Calculated properties

* KCrSnSe4 [Pm]: r²SCAN+rVV10 mean Bader basin volume (K) 22.2 Å³, mean Bader basin volume (Cr) 10.8 Å³, mean Bader basin volume (Sn) 16.4 Å³, mean Bader basin volume (Se) 33.4 Å³
* NiPd3Cu4 [P4/mmm]: DFT (r2SCAN) states at the Fermi level per eV per atom of its element (Ni 3d) 1.63, states at the Fermi level per eV per atom of its element (Pd 4d) 0.29, states at the Fermi level per eV per atom of its element (Cu 3d) 0.20